Simulation summary

Hf6N (space group No. 148), (2-1-13) slab
functional: r²SCAN
specific surface energy: 2.0 J m⁻²

KNdS2 (space group R-3m), (0001) surface
functional: r²SCAN+rVV10
specific surface energy: 0.6 J m⁻²

(COS)(CO2)7 (space group No. 4), (10-2) slab
functional: r²SCAN+rVV10
specific surface energy: 0.1 J m⁻²

LaDyO2Cl2 (space group No. 99), (103) slab
functional: r²SCAN+rVV10
specific surface energy: 0.8 J m⁻²

SiC2H4F4 (space group P-1), (110) surface
functional: r²SCAN+rVV10
specific surface energy: 0.1 J m⁻²

RbBa2VO5 (space group No. 140), (112) slab
functional: r²SCAN
remark: may be polar
specific surface energy: 1.1 J m⁻²

CuIrTe4 (space group No. 14), (001) slab
functional: r²SCAN+rVV10
specific surface energy: 0.7 J m⁻²

InGa2S4 (space group No. 1), (20-1) slab
functional: r²SCAN+rVV10
remark: perhaps lowered by a distortion
specific surface energy: 0.5 J m⁻²

Sc3Cu5 (space group No. 123), (001) slab
functional: GGA-PBEsol
specific surface energy: 1.8 J m⁻²

CdZnSn2N4 (space group No. 7), (210) slab
functional: r²SCAN+rVV10
specific surface energy: 1.7 J m⁻²

In2(CN2)3 (space group R-3c), (01-12) surface
functional: r²SCAN+rVV10
specific surface energy: 0.6 J m⁻²

Al3ReO6 (space group R-3), (01-12) surface
functional: r²SCAN
specific surface energy: 1.6 J m⁻²

PdAlF6 (space group No. 2), (011) slab
functional: r²SCAN
specific surface energy: 0.6 J m⁻²

Cu(NO3)2 (space group No. 92), (113) slab
functional: r²SCAN+U+rVV10
specific surface energy: 0.1 J m⁻²

HfTi2 (space group No. 191), (11-21) slab
functional: r²SCAN
specific surface energy: 2.2 J m⁻²

CaGeO3 perovskite (space group Pnma), (110) surface
functional: r²SCAN
specific surface energy: 1.2 J m⁻²

Hf15WO32 (space group No. 1), (11-1) slab
functional: r²SCAN
specific surface energy: 1.8 J m⁻²

Ag15Ge2P15N32 (space group No. 82), (103) slab
functional: r²SCAN
remark: perhaps lowered by a distortion
specific surface energy: 1.5 J m⁻²

CoNi6Ge (space group No. 225), (331) slab
functional: r²SCAN
specific surface energy: 2.2 J m⁻²

Ti5Fe2Ru8Sn2Si3 (space group No. 12), (11-2) slab, spin-paired calculation
functional: r²SCAN+rVV10
specific surface energy: 2.9 J m⁻²

K2Br (space group No. 194), (10-12) slab
functional: r²SCAN+rVV10
specific surface energy: 0.2 J m⁻²

Cs3BiS4 (space group No. 62), (210) slab
functional: r²SCAN
specific surface energy: 0.1 J m⁻²

As2S9 (space group No. 199), (211) slab
functional: r²SCAN+rVV10
remark: perhaps lowered by a distortion
specific surface energy: 0.1 J m⁻²

SnSi2O5 (space group P21/c), (001) surface
functional: r²SCAN
specific surface energy: 0.4 J m⁻²

Cs2CuAsSe4 (space group No. 82), (101) slab
functional: r²SCAN
specific surface energy: 0.2 J m⁻²

ZnBeSe2 (space group No. 33), (210) slab
functional: r²SCAN
specific surface energy: 0.4 J m⁻²

Ba2Pd3Ag14 (space group No. 166), (0001) slab
functional: r²SCAN
specific surface energy: 0.9 J m⁻²

Ti2P3 (space group No. 194), (10-11) slab
functional: r²SCAN
specific surface energy: 1.1 J m⁻²

Ta4CN3 (space group P63/mmc), (10-10) surface
functional: r²SCAN
specific surface energy: 2.9 J m⁻²

Ac3Sb2N (space group No. 62), (101) slab
functional: r²SCAN
specific surface energy: 0.7 J m⁻²

orthorhombic perovskite ScAlO3, (121) slab
functional: r²SCAN
specific surface energy: 1.7 J m⁻²

RuOs3P8 (space group No. 10), (010) slab
functional: r²SCAN
specific surface energy: 1.9 J m⁻²